Sc7Ni2Te2 (space group Imm2) (+3% uniaxial strain along [100], other dimensions held) was studied in r2SCAN meta-GGA, where its N(E) within ~0.4 eV of EF equals 0.875 states/eV per atom, its strain energy per atom equals 7.670 meV per atom and its uniaxial stress (tension positive) equals 3.600 GPa.

TiCoSi (space group Pnma) (-1% uniaxial strain along [100]) was studied in LAK, where its N(E) within ~0.4 eV of EF equals 0.692 states/eV per atom.

Pd10InHgSe2 (space group I4/mmm) (+2% biaxial strain in the (001) plane) was studied in MS2, where its N(E) within ~0.4 eV of EF equals 0.372 states/eV per atom.

Hf3ZrSb2As2 (space group P-3m1) (P-3m1 order with 20% unlike pairs) was studied in optPBE-vdW, where its N(E) within ~0.4 eV of EF equals 0.294 states/eV per atom.

Within DFT-LDA, Zr8Fe3Pt (space group C222) (+3.6% shear strain between [001] and [010]) is found to have a N(E) within ~0.4 eV of EF of 1.106 states/eV per atom.

Within rev-vdW-DF2, TaTi4S6Se4 (space group P3m1) (on the lattice of TaSn4S6Se4) is found to have a N(E) within ~0.4 eV of EF of 0.614 states/eV per atom.

Within mBEEF, TaHf7N4 (space group P3m1) (+0.8% biaxial strain in the (0001) plane) is found to have a N(E) within ~0.4 eV of EF of 0.540 states/eV per atom.

Within r²SCAN+rVV10, Ta4ReTe10 (space group Cm) is found to have a N(E) within ~0.4 eV of EF of 0.464 states/eV per atom.